[r2SCAN ΔSCF on HSE06 geometries] SiO₂-on-silicon system with (001) substrate orientation, added S atom (bonded to 1 Si at 2.00 Å; 2.7 Å into the amorphous SiO2 from the interface) at a Si dangling bond (backed by three O) with added S (charge -1; 2.9 Å into the amorphous SiO2 from the interface) in a stack (remark: atoms' shifts narrowly missed their lab check; one small model of the interface): Si-VBM-referenced S 2p3/2 binding energy E_b with single-line calibration to experiment = 159.37 eV
[r2SCAN ΔSCF on r2SCAN+rVV10 geometries] clean In₀.₅Ga₀.₅As(110) surface, S atom (bonded to 2 H, and to Ga of the surface) of intact adsorbed H2S, coverage 0.69 per nm² (remark: its lab check passed, but had no case like this; the alloy is an ordered stand-in): S 2p3/2 BE (vs. E_vac of the adsorbate-free surface, one-point calibration to experiment) = 168.39 eV
[PBEsol ΔSCF on r2SCAN+rVV10 geometries] bare Ge(100) slab with p(2×2) dimer buckling, S atom (bonded to 2 C) of intact adsorbed thiophene, coverage 0.78 per nm² (remark: its lab check passed, but had no case like this; less sure, as electrons probably drifted into a level that the hole pulls down): S 2p3/2 BE (vs. E_vac of the adsorbate-free surface, one-point calibration to experiment) = 167.56 eV
[PBEsol ΔSCF on r2SCAN+rVV10 geometries] p(2×2)-O/Ir(111) (0.25 ML, fcc hollow), S atom (bonded to 4 F, and to Ir of the surface) of intact adsorbed SF4, coverage 0.98 per nm² (remark: its lab check passed, but had no case like this; at best metastable, as a reacted form is lower): S 2p3/2 binding energy (referenced to the Fermi level, calibrated to one measured line) = 168.08 eV
[r2SCAN ΔSCF on r2SCAN+rVV10 geometries] bare Mo(110), S atom (bonded to C, and to 2 Mo of the surface) of intact adsorbed COS, coverage 0.89 per nm² (remark: its lab check passed, but had no case like this; partly dissociated, with a bond stretched by over 18%; at best metastable, as a reacted form is lower): S 2p3/2 binding energy (referenced to the Fermi level, calibrated to one measured line) = 161.90 eV
[PBEsol ΔSCF on r2SCAN+rVV10 geometries] Cl-terminated Si(100)-(2×1) (one Cl per dimer atom), S atom (in Cl2S, which has no bond to the surface; bonded to 2 Cl) of reacted SOCl2 (split into Cl2S (with no bond to the surface) and O (on Si)), coverage 0.85 per nm² (remark: its lab check passed, but had no case like this; other products may be lower; less sure, as electrons probably drifted into a level that the hole pulls down): S 2p3/2 BE (vs. E_vac of the adsorbate-free surface, one-point calibration to experiment) = 170.08 eV
[RPBE ΔSCF on r2SCAN+rVV10 geometries] clean Co(0001), S atom (bonded to 2 C, and to Co of the surface) of intact adsorbed thiophene, coverage 1.19 per nm² (remark: its lab check passed, but had no case like this; at best metastable, as a reacted form is lower): S 2p3/2 binding energy (referenced to the Fermi level, calibrated to one measured line) = 163.51 eV
[HSE06 ΔSCF on r2SCAN+rVV10 geometries] bare monoclinic HfO2(-111), S atom (in CH3S; bonded to C, and to 2 Hf of the surface; accepting an H bond from O) of reacted MeSH (split into CH3S (on Hf) and H (on O)), coverage 0.76 per nm² (remark: its lab check passed, but had no case like this; other products may be lower): S 2p3/2 BE (vs. E_vac of the adsorbate-free surface, one-point calibration to experiment) = 166.80 eV
[PBEsol ΔSCF on r2SCAN+rVV10 geometries] clean Ta(110), S atom (bonded to 4 Ta of the surface) of reacted H2S (split into S (on Ta) and 2 × H (on Ta)), coverage 0.81 per nm² (remark: other products may be lower): S 2p3/2 binding energy (referenced to the Fermi level, calibrated to one measured line) = 161.63 eV
[HSE06 ΔSCF on r2SCAN+rVV10 geometries] wurtzite (B4) ZnO with a bare (10-10) surface, S atom (in C2H5S; bonded to C, and to Zn of the surface; accepting an H bond from O) of reacted EtSH (split into C2H5S (on Zn) and H (on O)), coverage 0.75 per nm² (remark: its lab check passed, but had no case like this; other products may be lower): S 2p3/2 BE (vs. E_vac of the adsorbate-free surface, one-point calibration to experiment) = 166.61 eV